crystal; symmetry; theory; result
ordered Rb₀.₅K₀.₅C; #62; r2SCAN; calculated minimum direct band gap 4.15 eV
LaHf2Rh2; I4/mmm; r2SCAN; "volume-normalized absorption cross section of a small nanosphere in water (400–700 nm) 15 μm²/μm³; volume-normalized absorption cross section of a small nanosphere in water (700–1350 nm) 5.6 μm²/μm³"
Cs2CoNpO6; I4/mmm; r2SCAN+U; "minimum Co–O interatomic distance 1.84 Å; minimum Np–O interatomic distance 1.85 Å; minimum Cs–O interatomic distance 2.95 Å"
Ni2IrS4; Imma; r2SCAN; "partial DOS of Ni 3d states at E_F per eV and Ni atom 0.71; partial DOS of Ir 5d states at E_F per eV and Ir atom 0.62; partial DOS of S 3p states at E_F per eV and S atom 0.49"
Ca12Rh5; I4/m; r2SCAN; "free-carrier plasma energy without interband screening 2.24 eV; minimum principal-axis bare plasma energy ħω_p,min 2.13 eV; lowest bulk plasmon energy 9.43 eV; −ε′/ε″ (633 nm) 0.25; solar absorptance α_s (opaque) 44 %; visible light transmission (VLT) through a 10 nm film 33 %"
Mn₄P₆ON₁₂; #217; r2SCAN; "mean Bader charge on manganese atoms 1.43 e; mean Bader charge on phosphorus atoms 3.65 e; mean Bader charge on oxygen atoms -1.43 e; mean Bader charge on nitrogen atoms -2.18 e"
MnPd₆Ga₂; #12; r2SCAN; "d ln μ/d ln V of the magnetic moment μ 0.26; hydrostatic bulk modulus 163 GPa"
Fr₂RbTaTe₄; #121; r2SCAN+rVV10; energy separation between the two highest valence bands 0.00 eV
C₇H₈Cl₂O₄; #5; r2SCAN+rVV10 shifted to the HSE06 gap; "photon energy hν at the 1 per micron onset of direct absorption 5.52 eV; calculated absorption onset relative to the band gap 0.21 eV; photon energy hν at the 10 per micron onset of direct absorption 6.91 eV; α at 589 nm (direct transitions only) 0.00 per μm; theoretical maximum power conversion efficiency of a 0.5 μm thick solar cell from direct absorption 0.0 %"
Na₃Nd₂PmTe₆; #12; r2SCAN+rVV10; "minimum Pm–Te interatomic distance 3.16 Å; minimum Nd–Te interatomic distance 3.17 Å; minimum Na–Te interatomic distance 3.22 Å"
Sr2ZnHfS5; Cmc21; r2SCAN; atomic volume 22.8 Å³ per atom
PrCuPb; #194; r2SCAN; g(E_F) 0.24 per eV per atom
La₃AuN; #62; r2SCAN+rVV10; "mean La Bader volume 24.3 Å³; mean Au Bader volume 38.0 Å³; mean N Bader volume 15.7 Å³"
CuMgMn3O8; Cm; r2SCAN+U; net magnetic moment μ 0.00 μB/atom
GdCuSi₂; #63; r2SCAN; net magnetic moment μ 0.00 μB/atom
SrLa2MgRh; P4/mmm; r2SCAN; "main component V_zz of the EFG tensor at Rh -23.0 ×10²¹ V/m²; EFG asymmetry parameter η at the Rh site 0.00"